formula  space group  method  result
trigonal Cl₆RuV  No. 157  r²SCAN+U+rVV10  abs(CQ) for V 5.39 MHz; highest-frequency V NQR line 1.15 MHz
CsBaHg4  P6/mmm  DFT-r2SCAN  mean Cs Bader volume 43.3 Å³; mean Ba Bader volume 28.3 Å³; mean Hg Bader volume 37.0 Å³
monoclinic O₉Ti₄Tl₂  No. 12  DFT-r2SCAN  first-order pressure coefficient of the electronic gap -65.1 meV/GPa; calculated change in band gap per unit volumetric strain 3.00 eV; bulk modulus 46.0 GPa
monoclinic Cs₂S₂SnTe  No. 12  r²SCAN+rVV10  electron effective mass for density of states calculations 0.72 m_e; NC (300 K) 1.5e+19 cm⁻³; spacing of the two lowest CBs 0.30 eV; mh* 1.2 m_e; density-of-states mass md* for holes 1.6 m_e; 300 K effective density of valence-band states NV 4.9e+19 cm⁻³
SrCo5As3  Cmcm  DFT-r2SCAN  N(EF) 0.43 per eV per atom
rhombohedral CSc₂Sn  No. 166  DFT-r2SCAN  Bader partial charge averaged over Sc sites 1.65 e; Bader partial charge averaged over Sn sites -1.06 e; Bader partial charge averaged over C sites -2.24 e
trigonal NiO₆Pt₂  No. 162  r²SCAN+U  B0 167 GPa
C11H12N4  P-1  r²SCAN+rVV10  CBM effective mass 3.90 m_e
Ni5GeTe2  I4/mmm  r²SCAN+rVV10  total magnetic moment per atom 0.00 μB/atom
LaSn2Sb2  Cmcm  r²SCAN+rVV10  La 5d contribution to N(EF) in states per eV per La atom 0.24; La 4f contribution to N(EF) in states per eV per La atom 0.058; Sn 5s contribution to N(EF) in states per eV per Sn atom 0.087; Sn 5p contribution to N(EF) in states per eV per Sn atom 0.28; Sb 5s contribution to N(EF) in states per eV per Sb atom 0.021; Sb 5p contribution to N(EF) in states per eV per Sb atom 0.24
Y3InS6  Pnnm  r²SCAN shifted to the HSE06 gap  calculated energy difference ΔE (absorption onset minus band gap) 0.60 eV; threshold energy for direct absorption of 10 per micrometer 3.42 eV; optical absorption coefficient for vertical transitions at a wavelength of 589 nm 0.16 per μm; ideal solar conversion efficiency of a 0.5 micron thick PV cell without phonon-assisted absorption 12.2 %
tetragonal Mn₂Ni₉W  No. 123  DFT-r2SCAN  largest local spin moment inside an integration sphere 3.67 μ_B
tetragonal Br₄CuFe  No. 82  r²SCAN+U+rVV10  shortest Fe–Br bond length 2.37 Å; shortest Cu–Br bond length 2.41 Å
MgPt3Zn2  P4/mmm  DFT-r2SCAN  imaginary dielectric function ε2 (interband only) at 3 eV 11; imaginary dielectric function ε2 (interband only) at 5 eV 6.4
hexagonal PSc₂Te  No. 194  DFT-r2SCAN  Sc 3d contribution to N(EF) in states per eV per Sc atom 0.88; P 3p contribution to N(EF) in states per eV per P atom 0.041; Te 5s contribution to N(EF) in states per eV per Te atom 0.003; Te 5p contribution to N(EF) in states per eV per Te atom 0.055
monoclinic C₁₂H₈N₂O₄S₂  No. 15  r²SCAN+rVV10  electron effective mass me* at 10° to [101] 5.2 m_e; electron effective mass me* at 22° to [101̄] 15 m_e